{"compound": "TaAs (tantalum arsenide)", "space_group": "I4_1md, tetragonal", "system": "shear strain of +1.8% between the [110] and [001] directions", "method": "r²SCAN", "mean nearest-neighbour distance [Å]": 2.602, "min. Ta–1NN distance [Å]": 2.602, "d_max from Ta to its first coordination shell [Å]": 2.623}
{"compound": "B5Al3PSb7", "space_group": "Pmm2, orthorhombic", "system": "uniaxial ε_[100] = -2.4%, ε_⊥ = 0", "method": "r²SCAN", "mean nearest-neighbour distance [Å]": 2.291, "min. P–1NN distance [Å]": 2.018, "d_max from P to its first coordination shell [Å]": 2.018}
{"compound": "NbTa4PtAl2", "space_group": "Pm", "system": "on the lattice of NbMo4PtAl2", "method": "r²SCAN", "mean nearest-neighbour distance [Å]": 2.554}
{"compound": "SnTiS2Se2", "space_group": "P-1, triclinic", "system": "in the SnSiS2Se2 lattice", "method": "r²SCAN+D3(BJ)", "mean nearest-neighbour distance [Å]": 2.511, "mean distance between the titanium site and the 6 closest atoms [Å]": 2.490}